First-principles data

optB88-vdW predicts that B2AsSb [R3m] (+1% uniaxial strain along [0001]) has a volume of 16.4 Å³/atom. DFT-PBE predicts that B4NP3 [No. 25] has a hole mass (harmonic mean over directions) of 0.296 m_e. DFT-PBEsol predicts that Cr3Si-type Nb3Rh (+0.8% biaxial strain in the (001) plane) has a density of 9.418 g/cm³, a mean distance to the nearest neighbour of 2.633 Å, a shortest distance from Nb to its first shell of neighbours of 2.541 Å, a longest distance from Nb to its first shell of neighbours of 3.145 Å and a strain normal to the (001) plane of -0.451 %. DFT-PBE predicts that Cu2ScAlO4 [No. 164] has a lowest optical phonon at the zone centre (negative if imaginary) of 56.80 cm⁻¹, a mean electronic relative permittivity of 5.714, a long-wavelength refractive index (mean over directions) of 2.390 and a birefringence (extraordinary less ordinary index) of -0.221. PET-OMat-S (machine-learned potential) gives TiRuNi2Si8 [Cmmm] a bulk modulus of 141 GPa. DFT-PBEsol predicts that W4FeNiB4 [C2/m] (-3% biaxial strain in the (100) plane) has a lattice constant a of 8.536 Å, a lattice constant b of 3.070 Å, a lattice constant c of 8.140 Å, a density of 15.14 g/cm³, a mean distance to the nearest neighbour of 2.062 Å and a shortest distance from Ni to its first shell of neighbours of 2.061 Å. DFT-PBEsol predicts that CuZn2As2O8 [P-1] (+2.25% biaxial strain in the (010) plane) has a largest spin moment on one atom of 0.594 μB, an energy relative to the unstrained cell of 4.521 meV/atom and a mean in-plane stress, positive in tension of 2.788 GPa. PET-OMat-S (machine-learned potential) gives Pb2FeTaO6 [No. 123] a bulk modulus of 160 GPa.